Simulation summary

1. Ag4Pt (R-3m), gold replacing silver (next to 12 Ag), 1 in every 28 substituted: r²SCAN lattice parameter a 2.848 angstrom, cell parameter along the c axis 35.61 angstrom, average nearest-neighbor distance at the 12-coordinate dopant site 2.883 angstrom, relative variation of the volume per atom 0.075 %